First-principles data

Mo₂S₂Se₆SnTa (space group P-6m2) by PBE+D3(BJ) → atomic volume 20.6 Å³/atom
ZrNCl (space group R-3m), S substituting for Cl, 1 in 8 by r2SCAN+D3(BJ) → total spin magnetic moment of the cell 0.943 μB, largest atomic spin magnetic moment 0.203 μB